| Formula | Functional | Remark | Harmonic cV at 500 K [J/(g K)] | Harmonic cV at 600 K [J/(g K)] |
|---|---|---|---|---|
| non-crystalline HfO2-TiO2 (27 mol% TiO2, balance HfO2) | r2SCAN+rVV10 | a learned potential made the glass | 0.379 | 0.393 |